Computed values

Formula  Symmetry  Case  Theory  Remark  Result
amorphous In-Ga-Zn-O (In:Ga:Zn = 2:1:1)  -  Ga atom (with a share of the trapped electrons; neighbours O at 1.84, 1.87 and 1.88 Å; nearest metal In at 2.64 Å; 1.71 Å from the defect) at an O vacancy with one H 2.3 Å away (charge -1; as H on metal; the missing O was bonded to 1 In and 2 Ga; the metals nearest to the vacant site are Ga at 1.7 Å, In at 1.7 Å, Ga at 2.2 Å, Zn at 3.2 Å and In at 3.2 Å)  r²SCAN  such values missed their lab check; a learned potential made the glass; it may ionize in a larger cell; metals trap two of the electrons, and in HSE06 such forms are almost never as stable as charge +1  C_Q(⁷¹Ga) 17.9 MHz; quadrupolar asymmetry 0.50
slab model of the orthorhombic Pca21 HfO₂ (111) surface (free-standing, 6 cation layers)  -  polar axis c, with 1 × (OH⁻ added on the positive face and H⁺ added on the negative face), doped with 2 N for O and 1 O vacancy per 45 Å² cell, dopants in the outermost cation layer at the polarization's negative face  r2SCAN on r2SCAN+rVV10 geometries  not checked against measurements; includes a lasting rearrangement of the host; sensitive to the arrangement of H  Δ[E_vac(+P face) − E_vac(−P face)] on doping -0.33 eV
Nd-doped polar orthorhombic ZrO₂ (Pca2₁) with Nd on 6.25% of cation sites and charge-compensating vacancies on 1.56% of O sites  -  in-plane lattice fixed to the polar phase's (001) plane at 0% biaxial strain, most stable orientation of this phase, one Zr₃₀Nd₂O₆₃ special quasirandom structure  PBEsol  not checked against measurements  minimum pseudocubic lattice parameter 5.073 Å; median of the three pseudocubic lattice parameters 5.110 Å; longest edge of the pseudocubic cell 5.279 Å
the reaction MoCl4* → MoCl3* + Cl* on Mo(321) precovered with 7.2 Cl per nm²  -  1.11 nm² cell  rev-vdW-DF2  this method missed its lab check on clean surfaces' barriers; the layer rearranges into a higher form than its reference, and a lower one may exist; an adsorbed state may be short-lived; it may split as it lands; the saddle has no imaginary mode on a rigid slab; the saddle is mainly another motion than the bond's breaking  intrinsic activation energy of the surface step, from the adsorbed reactant 0.01 eV
calcium- and titanium-codoped wurtzite Al₀.₇₅Sc₀.₂₅N, with 8.33% and 8.33% of cation sites occupied, respectively  -  fully relaxed, one Al₂₈Sc₁₂Ti₄Ca₄N₄₈ SQS, uniform switching through the layered hexagonal (P6_3/mmc) structure  r²SCAN  not checked against measurements  switching barrier Eb 96.2 meV per formula unit; end-point energy difference of the switching path (final minus initial) at fixed dopant arrangement 18.7 meV per formula unit; switched charge density along c divided by two (Ps) 107.3 μC/cm2
zinc-blende GaP  F-43m  N on P's site next to S on P's site, charge 0, spin 1/2, about Cs symmetry, nucleus: P with 4 Ga at 2.35 to 2.43 Å, 2.43 Å from the atom with the most spin, mean of 2 alike  DD-PBE0 on HSE06 geometries  this charge is never the stable one  integrated spin magnetization in the atom's Voronoi volume 0.044 electrons
α-cristobalite SiO₂(101) with a single-silanol density of 4.9 nm⁻²  -  band of the Si-O stretch of OH bonded to Si (mixed with the motion of the slab's own bonds; bend of OH bonded to Si; the higher in wavenumber of 2 such; one mode per cell) at the reacting site after the step O-HfI3* + H → O-HfI2* + HI (earlier: HfI4 binds at O-H and loses I as HI), computational cell 1.6 nm² in area  r2SCAN+rVV10  such values missed their lab check in r2SCAN+rVV10; the product may have lower forms  harmonic vibrational frequency 969 cm^-1; harmonic frequency ω of the deuterated analog (D for H) 944 cm^-1
indium zinc oxide (amorphous, 2 In per 1 Zn)  -  Zn atom (neighbours O at 1.92, 1.95, 1.97 and 2.13 Å; nearest metal Zn at 2.69 Å; 2.83 Å from the defect) at interstitial H (charge +1; as a hydroxyl; nearest metals In at 2.7 Å, In at 2.8 Å, Zn at 2.8 Å, In at 2.9 Å and In at 3.1 Å)  LAK on r2SCAN geometries  such values missed their lab check; a learned potential made the glass  electric quadrupole interaction constant C_Q(⁶⁷Zn) 35.9 MHz; quadrupolar asymmetry 0.47
monoclinic (P21/c) ZrO2 with Zn on 6.25% of the cation sites and Mo on 6.25% of the cation sites  -  stress-free, one quasi-random Zr28Zn2Mo2O64 cell  r2SCAN+rVV10  not checked against measurements  polycrystalline bulk modulus in the Hill approximation 153 GPa; Hill shear modulus, GH 83 GPa
InGaZnO4  P2/m  N on O's site next to a vacancy of Zn, with its cations ordered, on the O site with 2 Ga + 2 Zn neighbours at a mean 1.99 Å, net spin 2 μB at charge +1 and 1 μB at charge 0  r²SCAN  one charge is never the lowest (negative U); this method missed its lab check  (+/0) level relative to the valence band maximum 1.39 eV; (+/0) level's depth below the conduction band minimum 0.41 eV
reaction SiH₂Cl₂* → SiHCl₂* + H* on Si-terminated CoSi₂(111) precovered with 0.7 iPr-dad per nm²  -  1.49 nm² cell, iPr-dad: 1,4-diisopropyl-1,4-diazabutadiene  harmonic transition-state theory on r2SCAN+rVV10//rev-vdW-DF2  the same calculation in rev-vdW-DF2 missed its lab check on clean surfaces' barriers; the saddle is mainly another motion than the bond's breaking  log10 kf(200 °C) in s⁻¹ 9.7; log10 kf(300 °C) in s⁻¹ 10.1; log10 kf(400 °C) in s⁻¹ 10.4; 300 °C reverse rate constant per site at unit coverages, log10(k/s⁻¹) -2.1; log10 of the reactive sticking coefficient at 300 °C, neglecting site blocking by the layer -2.1
bare Co(0001) surface  -  ordered monolayer of the carboxylic acid C8H8O2 (R-COOH → RCOO* + ½ H2, R = benzyl), 3.17 molecules/nm², 1 per cell  rev-vdW-DF2  -  mean number of adsorbate–substrate bonds 2 per molecule; avg. bond length, adsorbate O to substrate Co 1.96 Å
amorphous In-Ga oxide (In:Ga = 2:1)  -  O atom (of a hydroxyl; neighbours Ga at 1.86 Å (which has 5 O), In at 2.16 Å (5 O); H at 1.026 Å; 1.03 Å from the defect) at interstitial H (charge +1; as a hydroxyl; nearest metals In at 2.3 Å, Ga at 2.4 Å, Ga at 2.7 Å, In at 3.0 Å and In at 3.2 Å), 1 eV broadening, energy scale calibrated to ZnO's measured peak  LAK with a full core hole on r2SCAN geometries  not checked against measurements; a learned potential made the glass  O K-edge absorption cross section at the 1st of 2 peaks 0.71 Mb; σ_peak (O K-edge, 2nd of 2 peaks) 1.54 Mb
zinc-blende GaAs  F-43m  Au on Ga's site, charge 0, spin 1, about C3v symmetry, nucleus: Au with 4 As at 2.47 to 2.53 Å, part of the defect and with the most spin  HSE06  the ground state is unsure; sensitive to the k-mesh  integrated spin magnetization in the atom's Voronoi volume 0.331 electrons; net s-electron spin within the atom's projector augmented-wave sphere -0.008 electrons; net p-electron spin within the atom's projector augmented-wave sphere 0.078 electrons; Nd↑ − Nd↓ in the atom's PAW sphere 0.190 electrons
hydroxylated wurtzite ZnO(0001), with 5.6 bridging OH per nm²  -  reaction O-InEt2* + H2O → O-InEt(OH)* + C2H6 (co-reactant's ligand exchange; following O-H* + InEt3 → O-InEt2* + C2H6; the grafted In is bonded to one O and one OH of the surface), 1.08 nm² cell  RPBE//r2SCAN+rVV10  r2SCAN+rVV10 missed its lab check on barriers; a higher saddle may lie on the way; the barrier may be largely the molecule's release from another site; the polar slab has an unscreened field; the saddle covers only a later part of the step  Ea (relative to the adsorbed state) 1.43 eV; apparent barrier referenced to separated reactants 0.64 eV
Ni adatom on Ni/Si-terminated δ-Ni2Si(011)  -  unreconstructed, termination with the lowest surface energy  RPBE  the same calculation in r2SCAN missed its lab check on pure metals' adatoms; a lower path may exist; may depend on the cell's size; this ideal face wouldn't be stable in equilibrium  activation energy for migration across [100] 1.08 eV
GeO₂ on (001)-oriented Ge  -  Ge dangling bond (backed by three O) (charge -1; 3.4 Å into the amorphous GeO2 from the interface; nearest its centre are Ge at 0.0 Å, O at 1.9 Å and O at 1.9 Å) in a stack  PBEsol on HSE06 geometries  atoms' shifts narrowly missed their lab check; one small model of the interface  defect-induced O 1s BE shift in the initial-state approximation (one atom, 3.4 Å from the defect center) -0.59 eV; defect-induced O 1s BE shift in the initial-state approximation (one atom, 3.5 Å from the defect center) -0.57 eV; initial-state ΔBE(O 1s) due to the defect (single atom, lower ΔBE of 2 site types 3.6 Å from defect center) -0.66 eV; initial-state O 1s BE shift due to the defect for the atom with the higher of 2 distinct values 3.6 Å from its center -0.38 eV; defect-induced O 1s BE shift in the initial-state approximation (one atom, 3.8 Å from the defect center) -0.46 eV; initial-state ΔBE(O 1s) due to the defect (single atom, lower ΔBE of 2 site types 3.9 Å from defect center) -0.57 eV
β-Si₃N₄(0001) surface with 6.0 OH and 6.0 NH groups per nm²  -  F atom (bonded to Mo; one of 5 alike) of intact adsorbed MoF6, at a coverage of 0.67/nm²  HSE06 ΔSCF on r2SCAN+rVV10 geometries  its lab check passed, but had no case like this; the surface is metastable, as it has a lower form; a bond of the surface opens; less sure, as electrons probably drifted into a level that the hole pulls down  F 1s binding energy (referenced to the vacuum level of the adsorbate-free surface, calibrated to one measured line) 690.19 eV
Pt(cod)* ⟶ Pt(cyclo[CH₂CH₂CHCHCH₂CHCHCH])* + H* over platinum(111)  -  cod: 1,5-cyclooctadiene  optB88-vdW//rev-vdW-DF2  this method puts whole depositions too far uphill  surface reaction energy ΔE, each adsorbate in its own cell 0.41 eV
monoclinic ZrO₂  -  Hf–N defect pair (Hf_Zr–N_O), charge 0, spin 1/2, on the O site with 3 Zr at a mean 2.09 Å, about C1 symmetry, nucleus: O with 3 Zr at 2.17 to 2.27 Å and 1 Hf at 2.24 Å, 2.96 Å from the atom with the most spin  HSE06  this charge is never the stable one  ¹⁷O A-tensor eigenvalue of smallest magnitude -2.67 MHz; principal component of A(¹⁷O) with the second-largest magnitude -2.70 MHz; ¹⁷O HFC principal value Aii (greatest in magnitude) -9.79 MHz; core-polarization contribution to the ¹⁷O isotropic hyperfine coupling constant 1.70 MHz
C₂H₆ on the bare palladium (111) surface  -  molecular adsorption, coverage 0.95 nm⁻²  r2SCAN+rVV10  -  q_ads (Bader, net) 0.01 e; ΔWF on adsorption -0.35 eV
clean Cu(110) surface  -  surface Cu atom (bonded to 11 Cu, and to Al of the adsorbate; 1.1 Å below the adsorbate-free surface's top heavy atom) beside the adsorbed product of the step AlMe3 → AlMe2* + Me*, at a coverage of 0.93/nm²  r2SCAN on r2SCAN+rVV10 geometries  the product may have lower forms  net Bader charge of the copper atom in the ground state -0.25 e; final-state Bader charge of Cu, including the core-hole charge 0.34 e
rock-salt SrO with 2 Mg for Sr in 16 formula units  -  one quasi-random cell, stress-free, space group Cm, pseudocubic axes a ≤ b ≤ c, single domain at 0 K and fixed strain  LDA  the same calculation in r2SCAN+rVV10 missed its lab check  avg. static dielectric constant κ 26.3; static dielectric constant along a 39.1; b-axis static dielectric constant 19.9; static k value in the c direction 19.9
Si(001) channel with La-doped HfO₂/SiO₂ as gate dielectric  -  O atom (bonded to 1 Si at 1.59 Å and 1 La at 2.25 Å with an angle of 143°; 3.7 Å from the defect's centre; 0.6 Å into the amorphous SiO2 from the SiO2/HfO2 interface nearest the channel's upper face) at an O vacancy with added H (charge +1; at the SiO2/HfO2 interface nearest the channel's upper face) in a stack  r2SCAN ΔSCF on HSE06 geometries  atoms' shifts narrowly missed their lab check; one small model of the interface; includes a wider rearrangement of the stack; atoms move off their sites  ΔBE of O 1s (reference: mean line inside the a-SiO₂ on top of the channel, defect absent) -1.97 eV
wurtzite AlN  P6₃mc  Ti–H defect pair (Ti_Al–Hᵢ), charge -1, spin 1/2, about Cs symmetry, nucleus: Ti with 1 H at 1.73 Å and 4 N at 1.99 to 2.13 Å, part of the defect and with the most spin  PBEsol on HSE06 geometries  -  integrated spin magnetization in the atom's Voronoi volume 0.752 electrons
defect complex of an oxygen vacancy and an added nitrogen atom near the a-HfO₂/a-SiO₂ heterointerface  -  in the amorphous SiO₂, 0.8 Å away from interface 1  r²SCAN  one site in one model; shallow levels aren't counted  lowest-formation-energy charge state with the Fermi level at the valence band edge of amorphous HfO₂ 0.00 e; charge state of lowest formation energy at the conduction band minimum of amorphous HfO₂ -1 e
amorphous Hf2Si2O5N2  -  one Ar atom  PBE0-D3(BJ) on r2SCAN+rVV10 geometries  not checked against measurements; a learned potential made the glass; in some cells what the saddle joins is unconfirmed, or the top is approximate, as no saddle converged, or the energy may include a settling of the glass  median diffusion barrier over 5 cells (highest point on the lowest-barrier path through the glass, relative to the lowest-energy site) 3.29 eV
RhSi  Pnma  vacancy-mediated migration of Ta, substitutional on the Rh site, paired with a Rh vacancy, b < a < c setting  RPBE on r2SCAN geometries  the same calculation in r2SCAN missed its lab check; may not be converged with the cell's size; an upper bound  diffusion activation energy at constant vacancy concentration 2.31 eV
Si  Fd3̄m  (111) cleavage with Ge replacing Si atoms at the fracture plane, 7.8 Ge atoms/nm² (1 per primitive in-plane cell), charge-neutral supercell, cleaved between atomic layers 2.36 Å apart  r²SCAN  -  cleavage stress σ at an opening of 2.2 Å (unrelaxed) 2.50 GPa
interstitial carbon near the interface between amorphous HfO₂ and the underlying amorphous InGaZn₄O₇  -  0.4 Å into the amorphous HfO2 from interface 2, bonded to 3 O at charge +4, bonded to 2 O + 1 Zn at charge +2, Fermi level at the VBM of amorphous InGaZn4O7, against graphite  HSE06  one site in one model; not checked against measurements  formation energy for a defect charge of +2 -3.18 eV
indium gallium oxide (amorphous, 1 In per 2 Ga)  -  O atom (of a hydroxyl; neighbours Ga at 2.08 Å (which has 5 O), Ga at 2.13 Å (5 O), In at 2.20 Å (6 O); H at 1.000 Å; 1.0 Å from the defect) at interstitial H (charge +1; as a hydroxyl; nearest metals In at 2.5 Å, In at 2.5 Å, In at 2.7 Å, Ga at 2.7 Å and Ga at 2.7 Å), broadened by 1 eV, energy scale aligned to the experimental peak of ZnO  r2SCAN with half a core hole  such values missed their lab check; a learned potential made the glass  oxygen K-edge photoabsorption onset (defined by σ reaching 0.25 Mb) 533.58 eV; centroid energy of the O K-edge absorption spectrum between 528 and 548 eV 540.55 eV; X-ray absorption peak energy Ep (O K edge, 1st of 2 peaks) 535.3 eV; O K-edge absorption peak energy (2nd of 2 peaks) 541.6 eV
first TS on the Si–O cleavage pathway for F⁻ attack on the SiO₂ model cluster Si(OSiH₃)₃-OH in aqueous solution  -  3 further explicit waters, etchant at 1 mol/L, associative path; at this point: Si-F forms  ωB97M-V/SMD//B3LYP-D4  -  Si-F WBO (bond being formed) 0.16